{"formula": "Ta(110) [Im3̄m] on P(010) [Cmce]", "xc": "r2SCAN+rVV10", "remark": "this method failed a lab check: work of separation", "work of separation [J m-2]": 3.22}
{"formula": "HfRu(110) [Pm3̄m] on ZrS₂(0001) [P3̄m1]", "xc": "r2SCAN+rVV10", "remark": "this method failed a lab check: work of separation", "work of separation [J m-2]": 2.15}
{"formula": "P21/m TaSe3(001) on R3m MoS2(0001)", "xc": "r2SCAN+rVV10", "remark": "this method failed a lab check: work of separation", "work of separation [J m-2]": 0.27}
{"formula": "CoB(210) [Pnma] on ZrTe(101̄0) [P6̄m2]", "xc": "r2SCAN+rVV10", "work of separation [J m-2]": 1.10, "closest atomic contact across the interface [Å]": 2.49, "V_CPD [eV]": 0.74}